Task: estimate the GGA-PBEsol result for Ru self-diffusion along the coincidence interface of Ru(0001) with Ti(0001) (matched at 16:13 surface cells, rotated by 13.9°, Ti strained by 2.2% and 2.2%) (remark: the same calculation in r2SCAN missed its lab check; an idealized interface; metastable, as the host can rebuild around the defect).
Answer: Ru monovacancy formation energy 2.37 eV and formation energy E_f of the Ru self-interstitial defect 0.11 eV

Q: What does GGA-PBEsol give for Ru self-diffusion along the (11-23)[1-100] symmetric tilt grain boundary in hcp Ru (remark: the same calculation in r2SCAN missed its lab check)?
A: The Ru monovacancy formation energy is 1.79 eV and the formation energy E_f of the Ru self-interstitial defect is 1.83 eV.

Task: estimate the RPBE result for Ru self-diffusion along the coincidence interface of Ru(0001) with N-terminated wurtzite AlN(000-1) (matched at 4:3 surface cells, rotated by 30°, AlN strained by 0.5% and 0.5%) (remark: the same calculation in r2SCAN missed its lab check; an idealized interface).
Answer: Ru monovacancy formation energy 0.88 eV and formation energy E_f of the Ru self-interstitial defect 4.99 eV

Q: What does GGA-PBEsol give for Ru self-diffusion along the coincidence interface of Ru(0001) with Ta-terminated WC-type TaN(0001) (matched at 16:13 surface cells, rotated by 13.9°, TaN strained by 2.2% and 2.2%) (remark: the same calculation in r2SCAN missed its lab check; an idealized interface)?
A: The Ru monovacancy formation energy is 1.55 eV and the formation energy E_f of the Ru self-interstitial defect is 4.53 eV.

Q: What does r²SCAN give for Ru self-diffusion along the coincidence interface of Ru(0001) with Si-terminated 3C-SiC(111) (matched at 4:3 surface cells, rotated by 30°, SiC strained by 1.4% and 1.4%) (remark: this method missed its lab check; an idealized interface)?
A: The Ru monovacancy formation energy is 1.96 eV and the formation energy E_f of the Ru self-interstitial defect is 3.30 eV.

Q: What does RPBE give for Ru self-diffusion along the coincidence interface of Ru(0001) with TiN(001) (matched at 16:11 surface cells, rotated by 4.3°, TiN strained by 3.1% and -0.2%) (remark: the same calculation in r2SCAN missed its lab check; an idealized interface)?
A: The Ru monovacancy formation energy is 0.44 eV and the formation energy E_f of the Ru self-interstitial defect is 3.47 eV.